DFT results

Formula & Symmetry & System & Functional & Remark & Result \\
\hline
ZrAuGa & P63mc & - & r2SCAN meta-GGA & - & density of states within about 0.2 eV of the Fermi level 0.284 states/eV per atom \\
MnNi3Sn8 & P422 & - & r2SCAN meta-GGA & - & net moment 0.3 μB/atom \\
AsSeCl & C2/m & - & PET-OMat-S+D3(BJ) (machine-learned potential) & - & shear modulus (Hill average) 9.96 GPa; Young's modulus (Hill average) 26.17 GPa; Poisson's ratio (Hill average) 0.314 \\
ZrTa2Pt2Se10 & P3m1 & neutral Cu interstitial, 45-atom cell & r2SCAN+D3(BJ) & - & largest shift of a host atom 0.529 Å \\
Heusler MnRh2Al & - & (1 1 0) surface, 4.2 Å thick film & HISS & - & net moment 1.3 μB/atom \\
TiMnSe4 & C2/m & two-dimensional crystal, thickness of 2 layers & rev-vdW-DF2 & - & computed band gap 0.0 eV \\
Y2RuIn3 & P63/mmc & (10-10) surface, 10.0 Å thick film & DFT (PBEsol) & - & computed band gap 0.0 eV \\
MgSc2B6 & - & slab cut parallel to the (10-10) plane, ~14 Å thick ({11-20} of the parent hexagonal lattice), outermost Sc replaced by Y & optB88-vdW & - & work function 3.1 eV \\
V2CdBr6 & C2/m & - & r2SCAN+D3(BJ)-ATM & not the ground state & volume 27 Å³/atom \\
Cs2AuSb & Cmcm & - & DFT-LDA & - & computed widest gap near the Fermi level 0.989 eV; computed gap between filled and empty levels 0.989 eV \\
In3Ga3P5As & Pm & Si_Ga defect (site 1 of 3), substituted fraction x = 1/6 & r2SCAN+SOC & doubtful & substitution energy 1.6 eV \\
MgB2C2 & Pnnm & (0 0 1) surface, 6.9 Å thick film & r2SCAN+D3(BJ) & - & surface energy 3.0 J/m2 \\
Ga3BiSb2Se6Te3 & P31m & - & rev-vdW-DF2 & - & energy of formation -0.3 eV/atom \\
LaMn2Al2C & P4/mmm & neutral C-on-Al antisite, 24-atom cell, from the pure elements & mBEEF & doubtful: it includes the strain energy of another functional's geometry & defect formation energy 1.3 eV \\
La2Pd3ZnGe4 & C222 & Sn_Ge defect (site 2 of 3), substituted fraction x = 1/12 & HSEsol & - & density of states within about 0.4 eV of the Fermi level 0.329 states/eV per atom \\
chalcopyrite CdSnP2 & I-42d & Sc substituting for Cd, 1 in 8 & DFT (PBEsol) & doubtful & net spin moment of the cell 0.356 μB; largest spin moment on one atom 0.098 μB \\